Computed values

We ran DFT (PBEsol) on CuNiMn4O8 (F-43m) and found that its magnetization M is 0.79 μB/atom.

We ran rVV10 on Sr2TiFeO6 (P4/mmm) and found that its magnetization M is 0.33 μB/atom.

When Co3PdPt2 (P3m1) (cell parameters taken from Co3PdNi2) is calculated with DFT (PBEsol), the magnetization M is 1.01 μB/atom.

When CrGe9O20 (C2/m) is calculated with PBE+U, the magnetization M is 0.07 μB/atom.

We ran DFT (PBEsol) on FeMg2TaO6 (Fm-3m) and found that its magnetization M is 0.10 μB/atom.

We ran r2SCAN meta-GGA on BaCrO3 (P-3m1) and found that its magnetization M is 0.20 μB/atom.

When Sr3FeN3 (P63/m) is calculated with DFT-LDA, the magnetization M is 0.00 μB/atom.

When an ultrathin sheet of VS2 is calculated with DFT-LDA, the magnetization M is 0.00 μB/atom.

When HgMnF4 (P-43m) is calculated with DFT (PBEsol), the magnetization M is 0.00 μB/atom.

We ran PW91 on CsMn2P2 (I4/mmm) and found that its magnetization M is 0.70 μB/atom.

We ran DFT-LDA on SrMg4Ti (P-6m2) (remark: doubtful) and found that its magnetization M is 0.18 μB/atom.

We ran DFT-LDA on CrRh3 (Pm-3m) and found that its magnetization M is 0.26 μB/atom.